Calculated properties

silanol-terminated SiO<sub>2</sub> (α-cristobalite, (101) face) with 4.9 single ≡Si–OH sites per nm², C atom (in C9H24HfN3O3; bonded to 3 H and N; one of 3 alike) of the adsorbed product of the step O-Hf(NEtMe)3* + O3 → O-Hf(NEtMe)2(NMeCHMe-OOOH)* (earlier: Hf(NEtMe)4 binds at O-H and loses NEtMe as HNEtMe), coverage 0.61 per nm²
functional: HSE06 ΔSCF on r²SCAN+rVV10 geometries
remark: not checked against measurements; the product may have lower forms
carbon 1s core-level shift (CLS) from the C site with 3 H and one N as nearest neighbours in an isolated Hf(NEtMe)4 molecule: 0.05 eV

clean Ru(0001) surface, C atom (bonded to H and 2 C, and to 2 Ru of the surface; one of 2 alike) of intact adsorbed RuCp2, coverage 0.99 per nm²
functional: PBEsol ΔSCF on r²SCAN+rVV10 geometries
remark: not checked against measurements; partly dissociated, with a bond stretched by over 18%; at best metastable, as a reacted form is lower
ΔBE(C 1s) vs. C bonded to H, 2 C and Ru in RuCp2(g) after adding Φ of the adsorbate-free surface: -0.31 eV

clean Mo(110) surface, C atom (bonded to 3 H and C; one of 4 alike) of intact adsorbed SiH3(NiPr2), coverage 0.89 per nm²
functional: RPBE ΔSCF on r²SCAN+rVV10 geometries
remark: not checked against measurements; at best metastable, as a reacted form is lower
ΔBE(C 1s) vs. C bonded to 3 H and C in SiH<sub>3</sub>(NiPr<sub>2</sub>)(g) after adding Φ of the adsorbate-free surface: -0.84 eV